DFT results

BiGaF6 (R-3) by PBEsol (remark: without LO-TO splitting) -> highest-frequency Γ mode without LO–TO splitting 573 cm⁻¹